Relaxed structures from a DFT study of the reaction CH3CH2I* → CH2CH2I* + H* on Ir(111) precovered with 7.8 CO per nm²

They can include metastable forms and reference structures, such as a clean host or a free molecule. Learned potentials proposed many of the starting structures, and made any amorphous part.

A slab (C8Ir96O8), relaxed in rev-vdW-DF2 with the first 64 atoms held:
112
Lattice="10.9144 0 0 -5.4572 9.4522 0 0 0 30" pbc="T T F"
Ir 1.364 0.788 6
Ir 4.093 0.788 6
Ir 6.822 0.788 6
Ir 9.55 0.788 6
Ir 0 3.151 6
Ir 2.729 3.151 6
Ir 5.457 3.151 6
Ir 8.186 3.151 6
Ir -1.364 5.514 6
Ir 1.364 5.514 6
Ir 4.093 5.514 6
Ir 6.822 5.514 6
Ir -2.729 7.877 6
Ir 0 7.877 6
Ir 2.729 7.877 6
Ir 5.457 7.877 6
Ir 0 0 8.228
Ir 2.729 0 8.228
Ir 5.457 0 8.228
Ir 8.186 0 8.228
Ir -1.364 2.363 8.228
Ir 1.364 2.363 8.228
Ir 4.093 2.363 8.228
Ir 6.822 2.363 8.228
Ir -2.729 4.726 8.228
Ir 0 4.726 8.228
Ir 2.729 4.726 8.228
Ir 5.457 4.726 8.228
Ir -4.093 7.089 8.228
Ir -1.364 7.089 8.228
Ir 1.364 7.089 8.228
Ir 4.093 7.089 8.228
Ir 0 1.575 10.456
Ir 2.729 1.575 10.456
Ir 5.457 1.575 10.456
Ir 8.186 1.575 10.456
Ir -1.364 3.938 10.456
Ir 1.364 3.938 10.456
Ir 4.093 3.938 10.456
Ir 6.822 3.938 10.456
Ir -2.729 6.301 10.456
Ir 0 6.301 10.456
Ir 2.729 6.301 10.456
Ir 5.457 6.301 10.456
Ir -4.093 8.665 10.456
Ir -1.364 8.665 10.456
Ir 1.364 8.665 10.456
Ir 4.093 8.665 10.456
Ir 1.364 0.788 12.684
Ir 4.093 0.788 12.684
Ir 6.822 0.788 12.684
Ir 9.55 0.788 12.684
Ir 0 3.151 12.684
Ir 2.729 3.151 12.684
Ir 5.457 3.151 12.684
Ir 8.186 3.151 12.684
Ir -1.364 5.514 12.684
Ir 1.364 5.514 12.684
Ir 4.093 5.514 12.684
Ir 6.822 5.514 12.684
Ir -2.729 7.877 12.684
Ir 0 7.877 12.684
Ir 2.729 7.877 12.684
Ir 5.457 7.877 12.684
Ir 1.359 2.344 14.909
Ir -1.341 2.357 14.881
Ir 4.08 2.363 14.876
Ir 6.827 2.36 14.873
Ir -2.714 4.745 14.88
Ir 0.034 4.717 14.923
Ir 2.728 4.742 14.908
Ir 5.449 4.752 14.882
Ir -4.095 7.104 14.912
Ir -1.363 7.104 14.915
Ir 1.359 7.067 14.925
Ir 4.108 7.09 14.947
Ir -2.734 9.439 14.905
Ir 0.001 9.425 14.886
Ir 2.742 9.428 14.892
Ir 5.458 9.443 14.946
Ir 2.784 1.569 17.038
Ir 5.484 1.596 17.037
Ir 8.145 1.596 17.039
Ir -1.407 3.938 17.041
Ir 4.147 3.895 17.04
Ir 6.84 3.901 17.044
Ir -2.722 6.269 17.044
Ir 1.367 8.686 17.044
Ir 2.731 6.293 17.249
Ir -0.041 1.609 17.258
Ir 1.42 3.898 17.252
Ir 5.505 6.238 17.284
Ir -0.029 6.268 17.29
Ir -4.061 8.668 17.259
Ir -1.315 8.702 17.296
Ir 4.054 8.685 17.267
C 1.826 3.597 19.039
C -0.348 1.893 19.066
C 5.69 5.969 19.105
C -0.313 6.069 19.105
C 2.673 6.278 19.097
C -4.004 8.756 19.105
C 3.852 8.81 19.101
C -1.059 8.967 19.108
O 2.101 3.387 20.142
O -0.569 2.099 20.181
O 5.811 5.792 20.241
O -0.506 5.92 20.236
O 3.721 8.897 20.246
O -0.867 9.144 20.233
O 2.623 6.261 20.251
O -3.981 8.829 20.258
